First-principles data

tetragonal Ni2Zr2Sc(100) surface in P4/mbm, film 10.9 angstroms in thickness | MS0 | near-Fermi-level density of states (DOS, window half-width ≈ 0.2 eV) 0.867 states/eV per atom
Al8Rh2Fe, (001) slab, roughly 11 angstroms thick, using the ordered phase's crystallographic axes, outermost aluminum atoms replaced by silicon | r²SCAN | near-Fermi-level density of states (DOS, window half-width ≈ 0.2 eV) 0.260 states/eV per atom | spin polarization around the Fermi energy 15.54 % | maximum local spin moment 2.175 μB
monoclinic Ga4Zn2Ag5(100) surface in C2/m, film 9.2 angstroms in thickness | PBEsol | near-Fermi-level density of states (DOS, window half-width ≈ 0.2 eV) 0.393 states/eV per atom
Ti3Sn in Cmcm | r²SCAN | near-Fermi-level density of states (DOS, window half-width ≈ 0.2 eV) 0.882 states/eV per atom